Computed values

* Na₂ZnSnCl₆ (R3, no. 146): PET-MAD-S 1.6 (machine-learned potential) elastic constant C44 7.23 GPa, ν_VRH 0.396, longitudinal wave velocity of the polycrystalline aggregate 3.485 km/s, transverse elastic wave velocity in the polycrystal 1.446 km/s, Debye temperature from elastic wave velocities 166.7 K
* PdGaO2 (P63/mmc): SevenNet-l3i5 (machine-learned potential) elastic constant C44 33.10 GPa, ν_VRH 0.344, longitudinal wave velocity of the polycrystalline aggregate 5.657 km/s, transverse elastic wave velocity in the polycrystal 2.760 km/s, Debye temperature from elastic wave velocities 403.1 K
* Pd₄Ag₃Au (R3̄m, no. 166): SevenNet-l3i5 (machine-learned potential) elastic constant C44 36.30 GPa, maximum zone-centre vibrational frequency of the computational cell 176.8 cm^-1, mixing enthalpy with respect to R3̄m PdAg and R3̄m PdAu -14.98 meV/atom, ν_VRH 0.362, longitudinal wave velocity of the polycrystalline aggregate 4.053 km/s, transverse elastic wave velocity in the polycrystal 1.887 km/s
* Bi₆WO₁₂ (R3̄, no. 148): SevenNet-0 (machine-learned potential) elastic constant C44 25.98 GPa, ν_VRH 0.325, longitudinal wave velocity of the polycrystalline aggregate 3.470 km/s, transverse elastic wave velocity in the polycrystal 1.765 km/s, Debye temperature from elastic wave velocities 234.6 K
* HfAgZn (P4/nmm, no. 129): PET-MAD-S 1.6 (machine-learned potential) elastic constant C44 63.53 GPa, ν_VRH 0.345, longitudinal wave velocity of the polycrystalline aggregate 3.533 km/s, transverse elastic wave velocity in the polycrystal 1.720 km/s, Debye temperature from elastic wave velocities 220.5 K
* AuAgF6 (R-3): DFT-PBEsol elastic constant C44 10.21 GPa
* SrNi₂Cd (R3̄m, no. 166): MACE-MPA-0 (machine-learned potential) elastic constant C44 14.98 GPa, ν_VRH 0.329, longitudinal wave velocity of the polycrystalline aggregate 3.723 km/s, transverse elastic wave velocity in the polycrystal 1.881 km/s, Debye temperature from elastic wave velocities 223.4 K
* MgIrCuAl (F4̄3m, no. 216): rev-vdW-DF2 elastic constant C44 90.03 GPa, ν_VRH 0.351
* Ti₄WV₃C₄ (R3m, no. 160): PET-OMAD-S (machine-learned potential) (remark: doubtful: the cell is unstable against strain in DFT) elastic constant C44 31.68 GPa, ν_VRH 0.406, longitudinal wave velocity of the polycrystalline aggregate 5.724 km/s, transverse elastic wave velocity in the polycrystal 2.279 km/s, Debye temperature from elastic wave velocities 336.3 K
* Sn₂CSi₅ (P4̄2m, no. 111): SevenNet-0 (machine-learned potential) elastic constant C44 30.20 GPa, ν_VRH 0.350, theoretical Vickers hardness (H_v, empirical model) 3.761 GPa, longitudinal wave velocity of the polycrystalline aggregate 5.177 km/s, transverse elastic wave velocity in the polycrystal 2.485 km/s, Debye temperature from elastic wave velocities 306.2 K
* Ti₃Cu (I4/mmm, no. 139): EAM (force field) (remark: doubtful: it relaxed to a cell whose proportions differ from the given one's by over 8%) elastic constant C44 61.25 GPa, ν_VRH 0.357
* ordered Mg₀.₁₂₅Hg₀.₂₅Zn₀.₆₂₅Se (P3m1, no. 156): PET-OMAD-S+D3(BJ) (machine-learned potential) elastic constant C44 17.85 GPa, ν_VRH 0.349, longitudinal wave velocity of the polycrystalline aggregate 3.799 km/s, transverse elastic wave velocity in the polycrystal 1.832 km/s, Debye temperature from elastic wave velocities 213.9 K
* NaMgSb (F4̄3m, no. 216): BEEF-vdW elastic constant C44 17.04 GPa, ν_VRH 0.255, longitudinal wave velocity of the polycrystalline aggregate 4.143 km/s, transverse elastic wave velocity in the polycrystal 2.377 km/s, Debye temperature from elastic wave velocities 256.4 K
* ordered CdS₀.₄Se₀.₄Te₀.₂ (R3m, no. 160): PET-MAD-S 1.6 (machine-learned potential) elastic constant C44 13.89 GPa, ν_VRH 0.355, longitudinal wave velocity of the polycrystalline aggregate 3.646 km/s, transverse elastic wave velocity in the polycrystal 1.730 km/s, Debye temperature from elastic wave velocities 189.7 K
* Al3B2P4Sb (R3m): MACE-MPA-0 (machine-learned potential) elastic constant C44 24.33 GPa, ν_VRH 0.370, theoretical Vickers hardness (H_v, empirical model) 3.504 GPa, longitudinal wave velocity of the polycrystalline aggregate 5.927 km/s, transverse elastic wave velocity in the polycrystal 2.696 km/s, Debye temperature from elastic wave velocities 344.5 K
* SrGa₂Ge₂O₈ (P3̄, no. 147): SevenNet-l3i5 (machine-learned potential) elastic constant C44 24.18 GPa, maximum zone-centre vibrational frequency of the computational cell 960.8 cm^-1, ν_VRH 0.332, longitudinal wave velocity of the polycrystalline aggregate 5.403 km/s, transverse elastic wave velocity in the polycrystal 2.708 km/s, Debye temperature from elastic wave velocities 360.7 K